Crystal	Space group	Case	Method	Remark	Result
4H-CSi	-	As–Cl defect pair (AsSi–ClC), 4H polytype, charge +1, spin 1/2, on the hexagonal site of C and the hexagonal site of Si, about Cs symmetry, nucleus: Cl with 3 Si at 2.20 to 2.45 Å, part of the defect, 2.45 Å from the atom with the most spin	PBEsol on HSE06 geometries	-	C_Q(³⁵Cl) 22.0 MHz; spin density integrated over the atom's Voronoi cell 0.023 electrons
first intermediate in the aqueous cleavage of the Ti-O bond of Ti(OH)3-OTi(OH)3 (a cluster model of TiO2) by oxalic acid	-	3 further explicit waters, etchant at 1 mol/L, a path on which the metal first binds the new group; at this point: with the bond whole and a new group other than water on the metal	ωB97M-V/SMD//B3LYP-D4	-	Ti(central)–O(leaving) Wiberg index 0.98; net atomic charge of the titanium centre from intrinsic atomic orbitals 1.48 e; leaving O atom charge (IAO) -0.71 e
cubic SrTiO3 (Pm-3m) with Ta on 6.25% of the Ti sites (1.0×10²¹ cm⁻³)	-	periodic array of neutral dopants, at the undoped r2SCAN lattice, no spin-orbit coupling	LAK on r2SCAN geometries	not checked against measurements; forms that distort the whole host were lower	change in VBM energy due to doping, with the host atom cores as reference -0.075 eV; spectral weight P_Km(k) of the valence band edge state 99 %; Ta-projected weight of the valence-band edge 0.0 %; ΔE_C on doping (host-core aligned) 0.055 eV; unfolded weight at the conduction band edge E_c 99 %; percentage contribution of tantalum to the conduction band minimum (CBM) 3.1 %
rutile O2Sn	#136	substitutional Mg impurity at the Sn site (MgSn), q = -1, 1 unpaired spin, defect density 1e20 cm⁻³, without phonon-carrier scattering	PBEsol (partly with r2SCAN force constants) + T-matrix and Boltzmann transport	the same calculation in r2SCAN missed its lab check on dopants that give free carriers; the defect's scattering is probably a little low; leaves out scattering by the defect's spin or reorientation; the change in the bonds probably reaches beyond the atoms calculated; sensitive to a small gap between the defect's levels	average phonon-defect scattering rate at 1.5 THz due to force-constant changes only 2.6 ns⁻¹; average phonon-defect scattering rate at 2 THz due to force-constant changes only 10 ns⁻¹; average phonon-defect scattering rate at 3 THz due to force-constant changes only 90 ns⁻¹; average phonon-defect scattering rate at 4 THz due to force-constant changes only 99 ns⁻¹; average phonon-defect scattering rate at 6 THz due to force-constant changes only 120 ns⁻¹; average phonon-defect scattering rate at 8 THz due to force-constant changes only 98 ns⁻¹
O vacancy occupied by a single H atom in amorphous In-Ga-Sn-O (In:Ga:Sn = 4:1:1)	-	-	HSE06 (relaxed in HSE06)	a learned potential made the glass; not checked against measurements; the RPA puts such levels lower in energy; some of its traps are shallow in r2SCAN, and may ionise in a larger cell; leaves out sites that trap nothing; at some sites another trap is over 1 eV lower	standard deviation of the ε(+1/-1) transition level across defect sites 0.27 eV; SD of the (+1/-1) CTL over sites, with any downhill hop taken in both charge states 0.41 eV
β-Si3N4(0001) with 6.0 NH2 and 6.0 NH per nm²	-	band of the symmetric C-H stretch of CH3 bonded to O (2 modes per cell) at the reacting site after the step N-H* + SiPh(OMe)3 → N-SiPh(OMe)2* + MeOH, 1.5 nm² cell	DFT (PBEsol)	not checked against measurements; the product may have lower forms; rough, from few k-points	infrared band strength per cell, summed over the two in-plane axes 120 km/mol
gas-phase dissociative electron attachment e⁻ + PtCl2(tmeda) → PtCl(tmeda) + Cl⁻	-	tmeda: tetramethylethylenediamine	ωB97M-V//ωB97X-D3(BJ)	not checked against measurements	thermochemical threshold at 0 K 0.45 eV
α-quartz O2Si	#154	P–vacancy defect pair (PSi–VSi), total magnetization (μB): 1 for q = 0, 0 for q = -1, metastable minimum for q = -1	DD-r2SCAN	-	(1-/0) acceptor level above the valence band 6.26 eV; (1-/0) acceptor level below the conduction band 4.32 eV